{"compound": "α-cristobalite SiO2(101) with 4.9 F per nm²", "system": "one impact of a neutral 50 eV Ar atom, incident along the normal, on a line that passes 0.67 Å from F 0.9 Å above the top and 1.21 Å from Si 0.6 Å below the top, slab at 0 K, at the moment of the greatest force on the projectile", "method": "DFT (r2SCAN)", "remark": "not checked against measurements; one trajectory, not a mean", "E_pot relative to the resting slab plus the isolated projectile [eV]": 16.09}
{"compound": "β-Si3N4(0001) with 6.0 NH2 and 6.0 NH per nm²", "system": "one impact of a neutral 50 eV Ar atom, incident along the normal, aimed at a point 0.1 Å from the highest Si atom, on a line that passes 0.52 Å from H 0.9 Å above the top and 0.98 Å from N at the top, slab at 0 K, at the moment of the greatest force on the projectile", "method": "RPBE on r2SCAN geometries", "remark": "not checked against measurements; one trajectory, not a mean", "E_pot relative to the resting slab plus the isolated projectile [eV]": 24.15}